DFT results

With DFT-r2SCAN, we obtain for La12MgNi6 (Im-3) (remark: metallic, and in good metals electrons carry most of the heat) a B/G of 2.68, a longitudinal sound velocity v_L of 2.97 km s⁻¹, a S-wave velocity V_S of 1.48 km s⁻¹, an average elastic wave velocity v_m of 1.66 km s⁻¹, a characteristic Debye temperature Θ of 162 K and a minimum lattice thermal conductivity of 0.35 W/mK. With DFT-r2SCAN, we obtain for Ca2Rh4PtB4 (Fmmm) (remark: metallic, and in good metals electrons carry most of the heat) a B/G of 1.93, a longitudinal sound velocity v_L of 6.11 km s⁻¹, a S-wave velocity V_S of 3.38 km s⁻¹, an average elastic wave velocity v_m of 3.77 km s⁻¹, a characteristic Debye temperature Θ of 468 K and a minimum lattice thermal conductivity of 1.2 W/mK. Calculations on CsNa3P4O12·4H2O (Imm2) with DFT-r2SCAN yield a B/G of 1.65, a longitudinal sound velocity v_L of 4.66 km s⁻¹, a S-wave velocity V_S of 2.69 km s⁻¹, an average elastic wave velocity v_m of 2.99 km s⁻¹, a characteristic Debye temperature Θ of 388 K and a minimum lattice thermal conductivity of 1.1 W/mK. With DFT-r2SCAN, we obtain for V2MoRh9 (R3m) (remark: metallic, and in good metals electrons carry most of the heat) a B/G of 1.91, a longitudinal sound velocity v_L of 6.50 km s⁻¹, a S-wave velocity V_S of 3.61 km s⁻¹, an average elastic wave velocity v_m of 4.02 km s⁻¹, a characteristic Debye temperature Θ of 501 K and a minimum lattice thermal conductivity of 1.3 W/mK. Calculations on Ta2NbMo (P4/mmm) with DFT-r2SCAN (remark: metallic, and in good metals electrons carry most of the heat) yield a B/G of 4.84, a longitudinal sound velocity v_L of 4.52 km s⁻¹, a S-wave velocity V_S of 1.82 km s⁻¹, an average elastic wave velocity v_m of 2.06 km s⁻¹, a characteristic Debye temperature Θ of 237 K and a minimum lattice thermal conductivity of 0.68 W/mK. With DFT-r2SCAN, we obtain for GeTe2O6 (C2/c) a B/G of 1.30, a longitudinal sound velocity v_L of 2.70 km s⁻¹, a S-wave velocity V_S of 1.66 km s⁻¹, an average elastic wave velocity v_m of 1.83 km s⁻¹, a characteristic Debye temperature Θ of 198 K and a minimum lattice thermal conductivity of 0.44 W/mK. With DFT-r2SCAN, we obtain for V2S3 (P-1) a B/G of 1.35, a longitudinal sound velocity v_L of 6.16 km s⁻¹, a S-wave velocity V_S of 3.76 km s⁻¹, an average elastic wave velocity v_m of 4.15 km s⁻¹, a characteristic Debye temperature Θ of 478 K and a minimum lattice thermal conductivity of 1.1 W/mK. Calculations on Yb2WO6 (P2/c) with DFT-r2SCAN yield a B/G of 2.08, a longitudinal sound velocity v_L of 5.38 km s⁻¹, a S-wave velocity V_S of 2.91 km s⁻¹, an average elastic wave velocity v_m of 3.25 km s⁻¹, a characteristic Debye temperature Θ of 423 K and a minimum lattice thermal conductivity of 1.2 W/mK.